Calculated properties

Crystal  Case  Method  Remark  Result
In-Ga-O in the amorphous phase (In:Ga at. ratio 1:5)  Ga atom (bonded to 4 O; 3.71 Å from the defect) (the higher in coupling of 2 such) at interstitial H (charge +1; as a hydroxyl; nearest metals Ga at 2.5 Å, Ga at 2.6 Å, In at 2.8 Å, Ga at 2.8 Å and In at 2.9 Å)  HSE06 on r2SCAN geometries  such values missed their lab check; a learned potential made the glass  quadrupole coupling C_Q of ⁷¹Ga 8.0 MHz
Ga-Zn-O in the amorphous phase (Ga:Zn at. ratio 2:1)  Ga atom (bonded to 4 O at 1.82 to 1.94 Å), quenched, defect-free, sample ID 6  HSE06 on r2SCAN geometries  such values missed their lab check; a learned potential made the glass  quadrupole coupling C_Q of ⁷¹Ga -22.4 MHz
Ga-Zn-O in the amorphous phase (Ga:Zn at. ratio 1:1)  Ga atom (bonded to 4 O; to 5 O without the defect; 2.09 Å from the defect) at an O vacancy (charge +2; the missing O was bonded to 2 Ga and 1 Zn; nearest metals Ga at 2.0 Å, Ga at 2.1 Å, Zn at 2.1 Å, Ga at 2.2 Å and Ga at 3.2 Å)  LAK on r2SCAN geometries  such values missed their lab check; a learned potential made the glass; includes a lasting rearrangement of the glass  quadrupole coupling C_Q of ⁷¹Ga -16.7 MHz
amorphous In-Ga-Zn oxide (In:Ga:Zn = 1:4:1)  Ga atom (neighbours O at 1.85, 1.89 and 1.93 Å; H at 1.55 Å; nearest metal Zn at 3.10 Å; 1.55 Å from the defect) at an O vacancy holding two H (charge 0; as two H on metals; the missing O was bonded to 2 Ga and 1 Zn; nearest metals Ga at 1.8 Å, Ga at 2.4 Å, Zn at 2.6 Å, Ga at 3.0 Å and Ga at 3.6 Å)  LAK on r2SCAN geometries  such values missed their lab check; a learned potential made the glass; includes a lasting rearrangement of the glass  quadrupole coupling C_Q of ⁷¹Ga -28.7 MHz; field-gradient asymmetry η 0.46
amorphous Ga-Zn oxide (Ga:Zn = 5:1)  Ga atom (bonded to 4 O; 3.89 Å from the defect) at an O vacancy (charge +2; the missing O was bonded to 3 Ga; nearest metals Ga at 1.9 Å, Ga at 2.2 Å, Ga at 2.3 Å, Ga at 3.0 Å and Ga at 3.5 Å)  LAK on r2SCAN geometries  such values missed their lab check; a learned potential made the glass; the sign means little, as η is near 1  quadrupole coupling C_Q of ⁷¹Ga 16.5 MHz
amorphous In-Ga-Zn-O (In:Ga:Zn = 1:2:1)  Ga atom (bonded to 4 O; 3.28 Å from the defect) at an O vacancy holding one H (charge +1; as H on metal; the missing O was bonded to 1 In and 2 Ga; nearest metals Ga at 1.7 Å, In at 2.7 Å, Ga at 2.9 Å, Ga at 3.0 Å and Zn at 3.1 Å)  LAK on r2SCAN geometries  such values missed their lab check; a learned potential made the glass  quadrupole coupling C_Q of ⁷¹Ga 17.5 MHz
In-Ga-O in the amorphous phase (In:Ga at. ratio 2:1)  Ga atom (bonded to 5 O; 3.90 Å from the defect) at an O vacancy (charge 0; the missing O was bonded to 3 In; nearest metals In at 1.7 Å, In at 2.0 Å, In at 2.2 Å, In at 3.2 Å and In at 3.3 Å)  LAK on r2SCAN geometries  such values missed their lab check; a learned potential made the glass  quadrupole coupling C_Q of ⁷¹Ga -8.1 MHz
amorphous In-Ga-Zn-O (In:Ga:Zn = 2:3:1)  Ga atom (bonded to 5 O; 2.99 Å from the defect) at interstitial H (charge -1; as a hydroxyl; nearest metals Ga at 2.4 Å, Zn at 2.6 Å, In at 2.8 Å, Ga at 3.0 Å and Ga at 3.1 Å)  HSE06 on r2SCAN geometries  such values missed their lab check; a learned potential made the glass; metals trap two of the electrons, and in HSE06 such forms are almost never as stable as charge +1; includes a lasting rearrangement of the glass  quadrupole coupling C_Q of ⁷¹Ga 14.4 MHz
amorphous In-Ga oxide (In:Ga = 1:2)  Ga atom (bonded to 6 O; 2.57 Å from the defect) at interstitial H (charge -1; as a hydroxyl; nearest metals Ga at 2.5 Å, Ga at 2.6 Å, In at 2.9 Å, In at 3.1 Å and Ga at 3.3 Å)  LAK on r2SCAN geometries  such values missed their lab check; a learned potential made the glass; it may ionize in a larger cell; metals trap two of the electrons, and in HSE06 such forms are almost never as stable as charge +1  quadrupole coupling C_Q of ⁷¹Ga -12.0 MHz
non-crystalline Ga2O3  Ga atom (bonded to 4 O; 3.07 Å from the defect) at an O vacancy (charge +2; the missing O was bonded to 3 Ga; nearest metals Ga at 1.6 Å, Ga at 2.1 Å, Ga at 2.2 Å, Ga at 3.1 Å and Ga at 3.3 Å)  LAK on r2SCAN geometries  such values missed their lab check; a learned potential made the glass; includes a lasting rearrangement of the glass; the sign means little, as η is near 1  quadrupole coupling C_Q of ⁷¹Ga -14.4 MHz
amorphous In-Ga-Zn-O (In:Ga:Zn = 3:2:1)  Ga atom (bonded to 6 O; 3.81 Å from the defect) at an O vacancy holding one H (charge +1; as H on metal; the missing O was bonded to 2 In, 1 Ga and 1 Zn; nearest metals Ga at 1.8 Å, Zn at 2.1 Å, In at 2.2 Å, In at 2.5 Å and In at 3.4 Å)  LAK on r2SCAN geometries  such values missed their lab check; a learned potential made the glass  quadrupole coupling C_Q of ⁷¹Ga 16.7 MHz
In-Ga-O in the amorphous phase (In:Ga at. ratio 1:1)  Ga atom (bonded to 4 O; 3.70 Å from the defect) at interstitial H (charge +1; as a hydroxyl; nearest metals In at 2.7 Å, In at 2.7 Å, In at 2.8 Å, Ga at 3.0 Å and Ga at 3.4 Å)  LAK on r2SCAN geometries  such values missed their lab check; a learned potential made the glass  quadrupole coupling C_Q of ⁷¹Ga -17.7 MHz